Calculated properties

With r2SCAN, we obtain for monetite (dibasic calcium phosphate) in No. 1 (remark: signs depend on the cell's orientation) a piezoelectric stress coefficient e11 of 0.09 C m⁻², a piezoelectric stress coefficient e12 of -0.02 C m⁻², a piezoelectric stress coefficient e13 of -0.08 C m⁻², a piezoelectric stress coefficient e14 of 0.02 C m⁻², a piezoelectric stress coefficient e15 of 0.02 C m⁻² and a piezoelectric stress coefficient e16 of -0.03 C m⁻².

Calculations on Na2SbF5 in P212121 with r2SCAN (remark: signs depend on the cell's orientation) yield a piezoelectric stress coefficient e14 of -0.01 C m⁻², a piezoelectric stress coefficient e25 of -0.09 C m⁻² and a piezoelectric stress coefficient e36 of -0.11 C m⁻².

Calculations on AgAlTeSe in No. 9 with r2SCAN+rVV10 and r2SCAN (remark: signs depend on the cell's orientation) yield a piezoelectric stress coefficient e11 of -0.02 C m⁻², a piezoelectric stress coefficient e12 of 0.07 C m⁻², a piezoelectric stress coefficient e13 of 0.07 C m⁻², a piezoelectric stress coefficient e15 of -0.21 C m⁻², a piezoelectric stress coefficient e24 of 0.21 C m⁻² and a piezoelectric stress coefficient e26 of 0.02 C m⁻².

With r2SCAN+rVV10 and r2SCAN, we obtain for ZrSeS in No. 156 (remark: signs depend on the cell's orientation) a piezoelectric stress coefficient e15 of -0.07 C m⁻², a piezoelectric stress coefficient e22 of -0.27 C m⁻², a piezoelectric stress coefficient e31 of -0.07 C m⁻² and a piezoelectric stress coefficient e33 of -0.01 C m⁻².

Calculations on ZnMo2O7 in No. 4 with r2SCAN (remark: signs depend on the cell's orientation) yield a piezoelectric stress coefficient e34 of 0.02 C m⁻² and a piezoelectric stress coefficient e36 of 0.04 C m⁻².

With r2SCAN, we obtain for CuCdGaS3 in No. 8 (remark: signs depend on the cell's orientation) a piezoelectric stress coefficient e11 of 0.31 C m⁻², a piezoelectric stress coefficient e12 of -0.13 C m⁻², a piezoelectric stress coefficient e13 of -0.13 C m⁻², a piezoelectric stress coefficient e15 of -0.07 C m⁻², a piezoelectric stress coefficient e24 of 0.15 C m⁻² and a piezoelectric stress coefficient e26 of -0.13 C m⁻².

Calculations on TlMnAs3S6 in No. 159 with r2SCAN and PBEsol+U (remark: signs depend on the cell's orientation) yield a piezoelectric stress coefficient e11 of 0.07 C m⁻², a piezoelectric stress coefficient e15 of 0.02 C m⁻², a piezoelectric stress coefficient e31 of 0.06 C m⁻² and a piezoelectric stress coefficient e33 of 0.62 C m⁻².

Calculations on half-Heusler FeZrTe with r2SCAN (remark: signs depend on the cell's orientation) yield a piezoelectric stress coefficient e14 of 0.55 C m⁻².

With r2SCAN+U and HSE06, we obtain for MgMnGa2O6 in No. 146 (remark: signs depend on the cell's orientation) a piezoelectric stress coefficient e11 of -0.46 C m⁻², a piezoelectric stress coefficient e14 of 0.11 C m⁻², a piezoelectric stress coefficient e15 of -0.22 C m⁻², a piezoelectric stress coefficient e22 of -0.08 C m⁻², a piezoelectric stress coefficient e31 of -0.32 C m⁻² and a piezoelectric stress coefficient e33 of -0.03 C m⁻².

Calculations on BaGeB2Se6 in No. 1 with r2SCAN (remark: signs depend on the cell's orientation) yield a piezoelectric stress coefficient e11 of 0.13 C m⁻², a piezoelectric stress coefficient e12 of -0.08 C m⁻², a piezoelectric stress coefficient e13 of 0.12 C m⁻², a piezoelectric stress coefficient e14 of 0.08 C m⁻², a piezoelectric stress coefficient e15 of 0.08 C m⁻² and a piezoelectric stress coefficient e16 of 0.26 C m⁻².

Calculations on PtCrTaO6 in P42nm with PBEsol+U (remark: signs depend on the cell's orientation) yield a piezoelectric stress coefficient e15 of -0.07 C m⁻², a piezoelectric stress coefficient e31 of -0.20 C m⁻² and a piezoelectric stress coefficient e33 of -0.60 C m⁻².

With r2SCAN+U and HSE06, we obtain for Y2MnSnO6 in R3 (remark: signs depend on the cell's orientation) a piezoelectric stress coefficient e11 of -0.04 C m⁻², a piezoelectric stress coefficient e14 of 0.12 C m⁻², a piezoelectric stress coefficient e15 of 0.26 C m⁻², a piezoelectric stress coefficient e22 of 0.01 C m⁻², a piezoelectric stress coefficient e31 of 0.69 C m⁻² and a piezoelectric stress coefficient e33 of 1.57 C m⁻².

With r2SCAN+rVV10 and r2SCAN, we obtain for wurtzite MgTe in P63mc (remark: signs depend on the cell's orientation) a piezoelectric stress coefficient e15 of -0.11 C m⁻², a piezoelectric stress coefficient e31 of -0.13 C m⁻² and a piezoelectric stress coefficient e33 of 0.26 C m⁻².

With r2SCAN, we obtain for SrZrO3 in P4mm (remark: signs depend on the cell's orientation) a piezoelectric stress coefficient e15 of 5.68 C m⁻², a piezoelectric stress coefficient e31 of -0.50 C m⁻² and a piezoelectric stress coefficient e33 of 5.74 C m⁻².

With r2SCAN+rVV10 and r2SCAN, we obtain for Se2S in C2 (remark: signs depend on the cell's orientation) a piezoelectric stress coefficient e14 of -0.09 C m⁻², a piezoelectric stress coefficient e16 of -0.48 C m⁻², a piezoelectric stress coefficient e21 of -0.48 C m⁻², a piezoelectric stress coefficient e22 of 0.04 C m⁻², a piezoelectric stress coefficient e23 of -0.09 C m⁻² and a piezoelectric stress coefficient e25 of -0.02 C m⁻².

Calculations on FeV(P2O7)2 in P1 with r2SCAN+U and HSE06 (remark: signs depend on the cell's orientation) yield a piezoelectric stress coefficient e31 of -0.16 C m⁻², a piezoelectric stress coefficient e32 of -0.04 C m⁻², a piezoelectric stress coefficient e33 of -0.01 C m⁻², a piezoelectric stress coefficient e34 of 0.10 C m⁻², a piezoelectric stress coefficient e35 of 0.00 C m⁻² and a piezoelectric stress coefficient e36 of 0.06 C m⁻².